K2TiFeO6 in No. 99, niobium replacing titanium (NbTi), 1 of 4 replaced; DFT-HSE06 (remark: doubtful); spin polarization near the Fermi level: 45.53 %
(10-11)-oriented BaZn2Bi2 surface in No. 164, film thickness 7.2 Å; DFT-PBEsol; average DOS within approximately ±0.2 eV of the Fermi level: 0.056 states/eV per atom
WMo2O8, neutral antisite tungsten on the molybdenum sublattice (WMo) in a sheet, relative to the pure elements, supercell of 33 atoms; AM05 (remark: doubtful: it includes the strain energy of another functional's geometry); formation enthalpy: -0.30 eV
ScInN2 in P3m1, (11-20) surface, 7.1 Å film; HISS; ionization energy: 5.44 eV
Hf4NiGe4 in No. 12, tungsten replacing hafnium (WHf) (14-fold site), 1 of 12 replaced; HISS; average DOS within approximately ±0.4 eV of the Fermi level: 0.310 states/eV per atom
(110)-oriented NaPbIrH6 surface in No. 216, film thickness 10.4 Å; DFT-HSE06; ionization energy: 5.36 eV
SrCa2Te3 in No. 164; DFT-r2SCAN; hole eff. mass (directional harmonic avg.): 0.361 m0
SiC2N4 in No. 224, germanium replacing nitrogen (GeN), 1 of 16 replaced; DFT-PBEsol (remark: doubtful: the cell isn't fully relaxed); substitutional energy: 5.32 eV
Ruddlesden-Popper Sr3Fe2O6, manganese replacing iron (MnFe), 1 of 8 replaced; DFT-PBEsol (remark: not the ground state); substitutional energy: -0.97 eV
Ti2Ni9Sb in No. 123, silicon replacing antimony (SiSb), 1 of 4 replaced; PBEsol+DMFT; maximum long-time d-shell magnetic moment in the paramagnetic phase: 0.054 Bohr magnetons; largest instantaneous d-shell moment m_inst: 1.604 Bohr magnetons
(10-10)-oriented EuHgPb surface in No. 186, film thickness 12.9 Å; HSEsol (remark: doubtful); average DOS within approximately ±0.2 eV of the Fermi level: 0.302 states/eV per atom
Hf5Co4Pd in No. 123, neutral antisite palladium on the hafnium sublattice (PdHf) (site 1 of 3), relative to the pure elements, supercell of 40 atoms; DFT-PBEsol; formation enthalpy: 0.14 eV
UCo2Si2 in No. 69, neutral vacancy on the cobalt sublattice (VCo), 30-atom host supercell; DFT (LDA); average DOS within approximately ±0.4 eV of the Fermi level: 1.696 states/eV per atom; net spin magnetic moment per cell: 0.000 Bohr magnetons; largest on-site spin moment: 0.940 Bohr magnetons
U2Rh2In in P4/mbm, (100) surface, 3.8 Å film; BEEF-vdW; WF: 3.59 eV
(10-10)-oriented BaTlSb surface in No. 186, film thickness 12.6 Å; HISS; electron affinity (EA): 2.79 eV
(110)-oriented Rb3TaSe2Po2 surface in No. 42, film thickness 8.5 Å; DFT-HSE06; E_surf: 0.14 J m⁻²
UGeO4 in I41/a; PBEsol+U; largest on-site spin moment: 2.038 Bohr magnetons
Ag4HgGe2S7 in No. 9, gallium replacing germanium (GaGe) (site 1 of 2), 1 of 4 replaced; GAM (remark: doubtful: it includes the strain energy of another functional's geometry); substitutional energy: 0.18 eV
WTi8CrC10 in No. 12, neutral vacancy on the titanium sublattice (VTi) (site 2 of 4), relative to the pure elements, supercell of 40 atoms; DFT-PBEsol (remark: doubtful); formation enthalpy: 8.98 eV
(010)-oriented In2AlNP2 surface in No. 44, film thickness 9.8 Å; HSEsol; calculated band gap: 0.72 eV
Sr4Au3Bi in I4/mmm, neutral Sr vacancy, 32-atom cell; DFT-HSE06; average DOS within approximately ±0.4 eV of the Fermi level: 0.371 states/eV per atom
(100)-oriented La5P4S surface in No. 139, film thickness 8.4 Å; DFT-r2SCAN; E_surf: 1.25 J m⁻²
KAuBr3 in No. 12; HISS (remark: doubtful); hole eff. mass (directional harmonic avg.): 0.572 m0
Sn3SbBi3 in P-1, Al substituting for Sn (site 2 of 3), 8.33% Al; HSE12s; average DOS within approximately ±0.4 eV of the Fermi level: 0.441 states/eV per atom
SbGaSe2Te, arsenic replacing selenium (AsSe) (2-fold site) in a sheet, 1 of 8 replaced; DFT-r2SCAN (remark: doubtful: the cells may differ in a second way, such as a distortion that only some of them made, so their differences needn't come from the stated change); WF: 5.69 eV
Sr2Pt3AuSi4 in No. 115, gallium replacing gold (GaAu), 1 of 4 replaced; DFT-r2SCAN; substitutional energy: 0.04 eV
(001)-oriented trinickel aluminide surface in No. 59, film thickness 4.3 Å; DFT (LDA) (remark: doubtful: it includes the strain energy of another functional's geometry); E_surf: 2.39 J m⁻²
(100)-oriented Ga2Al3O8 surface in No. 12, film thickness 9.0 Å; DFT-PBEsol; WF: 6.99 eV
Fe2CoPtNi2 in P4mm, (110) surface, 5.5 Å film; HISS; calculated band gap: 0.00 eV
(11-20)-oriented Ge3Si2C surface in No. 156, film thickness 3.7 Å; r2SCAN+rVV10; electron affinity (EA): 4.36 eV
La2FeAlO6 in No. 87, ruthenium replacing iron (RuFe), 1 of 4 replaced; DFT-r2SCAN (remark: not the ground state); unit cell dimension a: 5.452 Å; length of lattice vector c: 7.782 Å; ⟨dNN⟩ (dopant site, 6-fold coordination): 2.029 Å; atomic volume change ΔΩ/Ω0: 0.449 %
HfOsP in No. 157, neutral antisite osmium on the hafnium sublattice (OsHf), 27-atom host supercell; DFT-HSE06; average DOS within approximately ±0.4 eV of the Fermi level: 0.253 states/eV per atom